1. the gas-phase dissociative ionization e⁻ + Nb(NtBu)(NEt2)3 → Nb(NEt2)3 + NtBu⁺ (rearranged) + 2 e⁻: ωB97M-V//ωB97X-D3(BJ) (remark: not checked against measurements) minimum energy thermochemically required for the reaction at 0 K 11.60 eV
2. TiN (titanium nitride) in #225, self-supporting film (orientation (100), thickness 2.33 nm), 11-monolayer film, J ∥ [011], 300 K: PBEsol on rescaled r2SCAN geometries (remark: not checked against measurements) ballistic conductance per unit width 36.6 G₀/nm, Sharvin conductance per unit cross section G_Sh/A 1.22 ×10¹⁵ S/m², per-area ballistic conductance ratio (G/A)/(G/A)_bulk 0.966, conductivity ratio σ/σ_bulk assuming equal, constant relaxation times 0.925
3. wurtzite ZnO with Li on 25% of the cation sites and Al on 25% of the cation sites, stress-free, one quasi-random Zn24Li12Al12O48 cell: LDA (remark: not checked against measurements) clamped static relative permittivity perpendicular to the c axis 8.51, ε_33^S (static) 8.99
4. fluorinated m-ZrO2(-111) with 18.0 F/nm², reaction ZrBr3* + F* + SiBr4(g) → ZrBr4* + SiFBr3(g) at a top Zr atom (originally bonded to already come out onto the surface, 6.4 Å from its site, and has 6 F), 1.33 nm² supercell with the surface rebuilt: RPBE//r2SCAN+rVV10 (remark: not checked against measurements; a state may be metastable; includes a rearrangement of the surface; the surface has many rebuilt forms, and lower ones may exist; the surface is metastable, as it has a lower form) energy of reaction for ligand uptake 0.20 eV
5. clean (110) facet of Mo, reaction toluidine → C7H8N* + H* (by N-H scission; toluidine = p-toluidine), A = 1.12 nm², P = 10 Pa: transition-state theory on r2SCAN+rVV10 (remark: this method missed its lab check on sticking probabilities; with estimated vibrations) lg(A/s⁻¹) for the forward reaction of the adsorbed reactant, T = 250 °C 12.6, log10 k_fwd (k_fwd in s⁻¹, adsorbed reactant) at 250 °C 5.2
6. COOH(a) → CO(a) + OH(a) on the platinum (111) surface: harmonic transition-state theory on optB88-vdW//rev-vdW-DF2 (remark: the same calculation in rev-vdW-DF2 missed its lab check on barriers) base-10 logarithm of the forward reaction rate constant in s⁻¹ at 200 °C 8.0, base-10 logarithm of the forward reaction rate constant in s⁻¹ at 300 °C 8.9, base-10 logarithm of the forward reaction rate constant in s⁻¹ at 400 °C 9.6, log₁₀(k_−1/s⁻¹), reverse step, per site with θ = 1 for each reacting adsorbate, T = 300 °C 9.4
7. surface decomposition of PH3* to PH2* + H* on the Al termination of θ-CuAl2(001): rev-vdW-DF2 (remark: not checked against measurements) reaction energy at infinite separation of the adsorbed species -0.45 eV
8. removal of one neutral SiH3 fragment from the free In(SiH3)3⁻ ion to leave In(SiH3)2⁻: ωB97M-V//ωB97X-D3(BJ) (remark: not checked against measurements) dissociation energy at 0 K 2.09 eV